compound, space group, case, functional, ΔE vs. the undeformed cell [meV per atom], direction-averaged in-plane stress σip (positive for tension) [GPa]
ordered W0.5Mo0.5SSe, "P3m1, no. 156", -2.4% biaxial strain in the (0001) plane, SevenNet-l3i5+D3(BJ) (machine-learned potential), 16.09, -5.962